Compound  System  Method  Remark  log₁₀(r(TiN(100))/r(Si₃N₄)), T = 150 °C  log₁₀(r(TiN(100))/r(Si₃N₄)), T = 250 °C  log₁₀(r(TiN(100))/r(Si₃N₄)), T = 350 °C
bare TiN(100) surface relative to an amorphous Si₃N₄ surface with NH₂ and NH densities of 4.3 and 4.3 nm⁻²  initial uptake of bis(ethylcyclopentadienyl)ruthenium after the inhibitor pyridine (100 Pa; a full layer wherever it stays), precursor pressure of 10 Pa  transition-state theory on optB88-vdW//r2SCAN+rVV10 (no better than guessing on published processes)  r2SCAN+rVV10 missed its lab check on sticking probabilities; first steps on ideal surfaces, not a film's selectivity; one patch of a glass that a learned potential made; the slab has a lower form; this approach missed its lab check on selectivity; uptake on Si3N4 is rough; uptake on TiN(100) may be too low  -74.6  -60.3  -50.5